Q: What does PBEsol give for substitutional Nb on the Ga site (NbGa) in gallium nitride (defect charge +1, spin magnetic moment 1 μ_B) (remark: from a small supercell, whose images affect the defect strongly; sensitive to a small gap between the defect's levels)?
A: The on-site force constant of Nb (softest direction) is 15.9 eV/Å², the on-site force constant of Nb (intermediate direction) is 18.0 eV/Å² and the on-site force constant of Nb (stiffest direction) is 31.4 eV/Å².

Q: What does PBE0-D3(BJ)//ωB97X-D3(BJ) give for the gas-phase dissociative electron attachment e⁻ + Cu(acac)(NH3) → Cu(NH3)⁻ (as loosely held pieces) + acac (acac: acetylacetonato) (remark: not checked against measurements)?
A: The thermochemical threshold energy at 0 K is 3.08 eV.

Task: estimate the result of a mean-field microkinetic model on rev-vdW-DF2 (worse than guessing on published processes) for thermal ALD of Pt on Pt(111) from Pt(acac)2, then O2 (doses: 10 Pa for 2 s then 100 Pa for 10 s, with 5 s purges, acac: acetylacetonate) (remark: this model missed its lab check; the model has no sink for the precursor's carbon, so any that stays limits growth; no growth of Pt, with solid C favoured; that may be false, as this functional puts deposition too far uphill).
Answer: net Pt growth per cycle (100 °C) 0.064 atoms/nm²

Q: What does HSE06 give for V_As defect in the interface region of Al2O3 on In0.5Ga0.5As(110) (0.6 Å into the In0.5Ga0.5As from interface 1, the upper (110) face of In0.5Ga0.5As against Al2O3, at a site bonded to 1 Al + 2 Ga + 1 In) (remark: one site in one model; a metastable level; includes a wider rearrangement of the stack; not converged with the cell's size; this method missed its lab check; includes rebonding)?
A: The vertical level above valence band of In0.5Ga0.5As (charge 0 to -1) is 0.81 eV, the relaxation energy after the vertical transition (charge 0 to -1) is 0.63 eV and the mass-weighted displacement ΔQ between the charge states (0/-1) is 31.5 amu^½ Å.

Q: What does LAK ΔSCF on r2SCAN geometries give for an O atom (neighbours Ga at 1.87 Å (which has 4 O), Ga at 1.94 Å (6 O), Zn at 1.95 Å (4 O), Zn at 2.39 Å (5 O)) in non-crystalline In–Ga–Zn oxide with [In]:[Ga]:[Zn] = 1:4:1 (melt-quench model no. 8, without defects) (remark: not checked against measurements; a learned potential made the glass)?
A: The core-level O 1s binding-energy shift (relative to its element's mean in the defect-free film) is -0.41 eV.

Q: What does ωB97M-V/SMD//B3LYP-D4 give for the aqueous cleavage of the Si-Si bond of Si(OH)3-SiH(SiH3)2 (a cluster model of silicon) by HF2⁻ (3 further explicit waters, etchant at 1 mol/L, associative path) (remark: this method missed its lab check; the change with temperature is unreliable)?
A: The Gibbs energy barrier at 80 °C (largest rise from the reactants or any minimum reached first) is 56.9 kJ/mol and the log10 of the Eyring rate per bond in s⁻¹ (80 °C, 1 mol/L of etchant) is 4.5.

Task: estimate the r2SCAN with HSE06 band edges result for substitutional Mn on the B site (MnB) in Al7BN8 (Cm, monoclinic) (atomically ordered alloy) (remark: such peaks were too low in GaN; this method missed its lab check on levels).
Answer: emission peak if radiative (electron capture at charge 0) 2.02 eV

Q: What does RPBE//r2SCAN+rVV10 give for the reaction O-H* + Co(acac)2 → O-Co(acac)* + Hacac (first ligand exchange) on low-cristobalite SiO2(101) with 4.9 single silanol groups per square nanometre (lateral cell area of 1.63 nm²) (remark: not checked against measurements)?
A: The desorption energy of the gaseous product is -0.27 eV.

Q: What does r2SCAN give for substitutional vanadium on the Ta site in tantalum diboride (P6/mmm, hexagonal) (remark: not checked against measurements; the ideal crystal is unstable in this method)?
A: The solution energy (against bulk V and bulk Ta) is -0.32 eV.

Q: What does r2SCAN ΔSCF on r2SCAN+rVV10 geometries give for a surface Pd atom (bonded to H and 9 Pd; level with the adsorbate-free surface's top heavy atom; one of 8 alike) beside reacted Si2H6 (split into 2 × SiH (on Pd) and 4 × H (on Pd)) on adsorbate-free Pd (111) facet (areal coverage of 0.95 per square nanometer) (remark: its lab check passed, but had no case like this; other products may be lower)?
A: The core-level Pd 3d5/2 binding energy (from the Fermi level, calibrated to one measured line) is 335.11 eV, the core-level Pd 3d5/2 binding-energy shift (relative to the substrate's own line) is 0.03 eV, the initial-state part of the Pd 3d5/2 shift (relative to the substrate's own line) is -0.26 eV and the final-state (screening) part of the Pd 3d5/2 shift (relative to the substrate's own line) is 0.29 eV.

Q: What does PBEsol on r2SCAN+rVV10 geometries give for a shorted capacitor of polar (Pca21) Hf0.5Zr0.5O2 (111) between Rh(111) electrodes (6 cation planes thick, ordered alloy, fcc Rh strained to fit the film, abrupt single-domain model, polarization counted from cubic fluorite, with 1/2 O added and 1/2 H added for each outermost cation at its top interface, polarized toward the top interface) (remark: not checked against measurements)?
A: The shift of the top interface's electron barrier from the stoichiometric interface's is 0.36 eV.

Q: What does r2SCAN+rVV10 give for BCl3 adsorbed on bare monoclinic ZrO2(001) (coverage 0.93 per nm², intact) (remark: the surface is metastable, as it has a lower form; at best metastable, as a reacted form is lower in r2SCAN+rVV10; a bond of the surface opens)?
A: The deformation energy of the surface is 1.59 eV, the deformation energy of the adsorbate is 2.85 eV, the interaction energy of the deformed adsorbate and surface is -7.51 eV, the nonlocal dispersion term of the adsorption energy is -0.46 eV, the zero-point energy change on adsorption is 0.03 eV and the highest harmonic wavenumber of the adsorbate is 1157 cm-1.

Task: estimate the LAK on r2SCAN geometries result for a Zn atom (bonded to 5 O; 3.00 Å from the defect) at an O vacancy (charge +2; the missing O was bonded to 2 In and 1 Zn; nearest metals Zn at 2.3 Å, In at 2.3 Å, In at 2.5 Å, Zn at 3.0 Å and Zn at 3.1 Å) in amorphous In-Zn-O with In:Zn = 5:1 (remark: such values missed their lab check; a learned potential made the glass).
Answer: quadrupole coupling C_Q of ⁶⁷Zn -17.9 MHz

Task: estimate the DD-PBE0 on HSE06 geometries result for a Si–Ta defect pair (SiHf–TaHf) in monoclinic hafnium oxide (charge 0, spin 1/2, about C1 symmetry, nucleus: Ta with 7 O at 1.97 to 2.24 Å, part of the defect, 4.0 Å from the atom with the most spin) (remark: transition-metal guests' couplings missed their lab check; the PAW potential made test molecules' isotropic parts too large; the isotropic part lacks core polarization).
Answer: isotropic ¹⁸¹Ta hyperfine coupling a -14.0 MHz

Task: estimate the harmonic transition-state theory on r2SCAN+rVV10//rev-vdW-DF2 result for the elementary step CH3C(CH2)OH* + * → CH3C(CH)OH* + H* on NiAl(100) with Al termination (remark: the same calculation in rev-vdW-DF2 missed its lab check on barriers; further bonds break past the saddle).
Answer: log10 of the forward rate constant in s⁻¹ (200 °C) -1.9, log10 of the forward rate constant in s⁻¹ (300 °C) 0.7, log10 of the forward rate constant in s⁻¹ (400 °C) 2.5, log10 of the backward rate constant in s⁻¹ (300 °C, per site at unit coverages) 2.7 and log10 of the reaction probability per collision from the gas (300 °C) 0.0

Task: estimate the harmonic transition-state theory on RPBE//rev-vdW-DF2 result for CH3CH2CH3* → CH3CHCH3* + H* on Si/Ti-terminated Ti5Si3(0001) (remark: the program warned about an electronic state).
Answer: log10 of the backward rate constant in s⁻¹ (300 °C, per site at unit coverages) -3.5 and log10 of the reaction probability per collision from the gas (300 °C) -12.0

Task: estimate the LAK on r2SCAN geometries result for an In atom (bonded to 6 O; 3.71 Å from the defect) (the higher in coupling of 2 such) at an O vacancy holding one H (charge -1; as H on metal; the missing O was bonded to 2 In, 1 Ga and 1 Zn; nearest metals Zn at 2.0 Å, Ga at 2.1 Å, In at 2.3 Å, In at 2.5 Å and In at 3.2 Å) in non-crystalline In–Ga–Zn oxide with [In]:[Ga]:[Zn] = 3:1:1 (remark: such values missed their lab check, which had only other elements; a learned potential made the glass; it may ionize in a larger cell; metals trap two of the electrons, and in HSE06 such forms are almost never as stable as charge +1).
Answer: quadrupole coupling C_Q of ¹¹⁵In 211 MHz

Task: estimate the PBEsol on r2SCAN geometries result for an extra K atom in amorphous Ru80P20 (relaxed from the largest voids, mean over sites) (remark: the same calculation in r2SCAN missed its lab check; a learned potential made the glass; a lower path may be missing; single hops understate the barrier to diffusion).
Answer: barrier of the easiest single hop 2.19 eV

Q: What does RPBE on r2SCAN+rVV10 geometries give for one Y atom on free-standing monolayer 1T-PtS2 with two S vacancies, one in each face and as close as they can be (remark: not checked against measurements; the empty opening is metastable; a trap on the path costs more to leave; leaving the opening costs more)?
A: The barrier to pass through the sheet from where it lands is 1.28 eV.

Task: estimate the PW6B95-D3(BJ)//ωB97X-D3(BJ) result for the gas-phase reaction Ta(CH3)2(OH)Cl2 + H2O → Ta(CH3)(OH)2Cl2 + CH4 (remark: the same calculation in ωB97M-V missed its lab check on activation energies).
Answer: activation enthalpy at 298 K (from separated reactants, singlet path) 32.6 kJ/mol

Q: What does r2SCAN-D4/SMD//B3LYP-D4 give for the reaction of HF2⁻ with Si(OH)3-SiH2CH3 in water breaking the Si-Si bond (cluster model of carbon-doped Si) (with 3 extra explicit water molecules and 1 M etchant, via an associative route) (remark: this method missed its lab check)?
A: The Gibbs energy barrier at 25 °C (largest rise from the reactants or any minimum reached first) is 81.9 kJ/mol and the log10 of the Eyring rate per bond in s⁻¹ (25 °C, 1 mol/L of etchant) is -1.6.

Q: What does HSE06 give for substitutional Os on the Al site (OsAl) in alpha-alumina (R-3c, rhombohedral) (charge +1, spin 1, about C1 symmetry, nucleus: O with 3 Al at 1.90 to 2.07 Å and 1 Os at 1.98 Å, 1.98 Å from the atom with the most spin) (remark: not fully relaxed; the sign means little, as η is near 1)?
A: The quadrupole coupling eQVzz/h of ¹⁷O is 3.04 MHz and the field-gradient asymmetry η is 0.91.

Q: What does HSE06 on r2SCAN geometries give for a Zn atom (bonded to 4 O; 2.50 Å from the defect) at an O vacancy (charge +2; the missing O was bonded to 1 In and 3 Zn; nearest metals Zn at 2.2 Å, In at 2.3 Å, Zn at 2.3 Å, Zn at 2.5 Å and Zn at 3.3 Å) in amorphous In-Zn-O with In:Zn = 1:5 (remark: such values missed their lab check; a learned potential made the glass; the sign means little, as η is near 1)?
A: The quadrupole coupling C_Q of ⁶⁷Zn is -16.4 MHz.

Q: What does HSE06 on r2SCAN geometries give for a Ga atom (bonded to 4 O; 2.96 Å from the defect) at an O vacancy (charge +2; the missing O was bonded to 3 Ga; nearest metals Ga at 1.9 Å, Ga at 2.2 Å, Ga at 2.9 Å, Ga at 3.0 Å and Ga at 3.2 Å) in Ga2O3 with an amorphous structure (remark: such values missed their lab check; a learned potential made the glass; includes a lasting rearrangement of the glass)?
A: The quadrupole coupling C_Q of ⁷¹Ga is 19.7 MHz.